Computed values

Mg2HfZrO6 [P4/mmm] by DFT (PBEsol) => electron effective mass 0.24 m_0
AsCaO₃ [Fm3̄m] by DFT (PBEsol) => electron effective mass 0.24 m_0
GeO₆Si₂ [C222], +0.8% uniaxial strain along [100] by DFT (PBE) => electron effective mass 0.54 m_0
double perovskite MgO₆Sr₂W [I4/m], -0.5% uniaxial strain along [001] by DFT-LDA => electron effective mass 1.10 m_0
Cu₂GaO₄Sc [P3̄m1] by PBE+U => electron effective mass 0.41 m_0
KLiO₆Ta₂ [R3m] by LAK => electron effective mass 1.38 m_0
AlInN₅Sc₃ [R3m] by r2SCAN meta-GGA => electron effective mass 0.43 m_0
O₅TaV [P2₁/m], -1.2% biaxial strain in the (001) plane by DFT (PBE) => electron effective mass 2.30 m_0
B₄N₃P [P6̄m2] by DFT-LDA => electron effective mass 0.08 m_0
CdZnSiTe4 [Aem2] by GLLB-SC => electron effective mass 0.67 m_0
GeO₈SiZr₂ [Cmmm] by DFT (PBE) => electron effective mass 0.43 m_0
PbS₄Zn₃ [R3m] by DFT (PBE) => electron effective mass 0.66 m_0